Cs2NaY4CuTa8O28 [C2, No. 5] was studied in HSE, where its calculated Eg (direct) equals 3.66 eV and its ρ_calc equals 6.70 g cm⁻³.

Rb6V2O7(O2) [P2_1, No. 4] was studied in HSE, where its calculated Eg (direct) equals 4.94 eV and its calculated band-gap energy (incl. SOC) equals 4.91 eV.

Within HSE, Rb2Si4O9 [P-62m, No. 189] is found to have a calculated Eg (direct) of 5.09 eV.

ZrSn3O8 [P-421m] was studied in HSE, where its calculated Eg (direct) equals 3.10 eV and its calculated band-gap energy (incl. SOC) equals 3.11 eV.

Within HSE, CsRbGdLuO4 [Pmma, No. 51] is found to have a calculated Eg (direct) of 4.27 eV and a calculated band-gap energy (incl. SOC) of 4.19 eV.

Within HSEsol, Ag6Re2O8TeSe [P2_1, No. 4] is found to have a calculated Eg (direct) of 1.87 eV, a calculated band-gap energy (incl. SOC) of 1.86 eV, a ρ_calc of 6.28 g cm⁻³ and an energy above the convex hull of competing phases of 68 meV/atom.

Within HSE, NiGaS2Cl [R3m, No. 160] is found to have a calculated Eg (direct) of 3.01 eV.

Ni(NO3)2 [P-1, No. 2] was studied in r2SCAN+U+rVV10, where its calculated Eg (direct) equals 3.17 eV.

BaCdSiTe4 [P4/nbm, No. 125] was studied in HSE, where its calculated Eg (direct) equals 1.89 eV and its calculated band-gap energy (incl. SOC) equals 1.47 eV.

AlSi2S [R-3m, No. 166] was studied in HSE, where its calculated Eg (direct) equals 1.83 eV, its ρ_calc equals 2.14 g cm⁻³ and its energy above the convex hull of competing phases equals 11 meV/atom.

monoclinic VO2 [P2_1/c, No. 14] was studied in HSE, where its calculated Eg (direct) equals 1.54 eV.

Within HSE, Na2TaNbO6 [R3, No. 146] is found to have a calculated Eg (direct) of 5.90 eV.

Within HSE, Na2Ge2O5 [P21/c] is found to have a calculated Eg (direct) of 4.93 eV and a calculated band-gap energy (incl. SOC) of 4.93 eV.

Within HSE, RbKPdTeO5 [P-1, No. 2] is found to have a calculated Eg (direct) of 3.63 eV.

WMoTeSe3 [Pmn2_1, No. 31] was studied in HSE, where its calculated Eg (direct) equals 1.07 eV, its calculated band-gap energy (incl. SOC) equals 0.73 eV, its ρ_calc equals 7.38 g cm⁻³ and its energy above the convex hull of competing phases equals 35 meV/atom.

Within HSE, NaTl2NbO4 [Pmn2_1, No. 31] is found to have a calculated Eg (direct) of 3.58 eV, a calculated band-gap energy (incl. SOC) of 3.49 eV, a ρ_calc of 5.36 g cm⁻³ and an energy above the convex hull of competing phases of 3 meV/atom.